Calculations on one substitutional Sc at a first-layer Si site on Ru/Si-terminated RuSi(110) with the CsCl structure with r²SCAN+rVV10 on rescaled rev-vdW-DF2 geometries (remark: the same calculation in rev-vdW-DF2 missed its lab check on pure metals) yield a substitutional energy of Sc at the Si site (μ_Sc and μ_Si from the pure solids) of -1.04 eV and a segregation energy ΔE<sub>seg</sub> referenced to a like site 4.2 Å beneath the surface (negative values favour this site) of -0.24 eV. With rev-vdW-DF2, we obtain for Sc_Ta in Al<sub>3</sub>Ta(110) (Al-terminated, site depth 4.0 Å) (remark: this method missed its lab check on pure metals) a substitutional energy of Sc at the Ta site (μ_Sc and μ_Ta from the pure solids) of -0.15 eV. With PBEsol on r²SCAN geometries, we obtain for Bi-for-Pd substitution in amorphous Pd<sub>80</sub>Si<sub>20</sub> (site-averaged) (remark: not checked against measurements; a learned potential made the glass) a substitution energy with bulk Bi and bulk Pd as reference states of 0.84 eV. With RPBE on rescaled rev-vdW-DF2 geometries, we obtain for H_Zr in ZrSi<sub>2</sub>(021) (Si-terminated, site depth 4.6 Å) (axes c < a < b, H sits at the side of the vacancy, whose formation is included) (remark: the same calculation in rev-vdW-DF2 missed its lab check on pure metals) an E<sub>f</sub>(H_Zr) with μ_H = ½ E(H<sub>2</sub>, g) and μ_Zr from bulk Zr of 4.45 eV. With PBEsol on r²SCAN geometries, we obtain for Sn-for-Ru substitution in amorphous Ru<sub>80</sub>P<sub>20</sub> (site-averaged) (remark: not checked against measurements; a learned potential made the glass) a substitution energy with bulk Sn and bulk Ru as reference states of 0.05 eV. Calculations on one Mn atom filling a monovacancy 4.4 Å beneath the Ru(10-11) surface with rev-vdW-DF2 (remark: this method missed its lab check on pure metals) yield an energy of substituting a free manganese atom for ruthenium, with the removed atom going to solid ruthenium of -3.88 eV. Calculations on one In atom filling a monovacancy 5.2 Å beneath the Mo(111) surface with rev-vdW-DF2 (remark: this method missed its lab check on pure metals) yield a substitution energy E<sub>sub</sub> with InH<sub>3</sub> gas minus 3/2 H<sub>2</sub> as the In reservoir and solid Mo as the Mo reservoir of -0.64 eV. Calculations on Hf_Si in ScSi(010) (Sc-terminated, site depth 0.4 Å) (axes c < a < b) with rev-vdW-DF2 (remark: this method missed its lab check on pure metals; run without spin, though it may be magnetic) yield a substitutional energy of Hf at the Si site (μ_Hf and μ_Si from the pure solids) of 3.19 eV.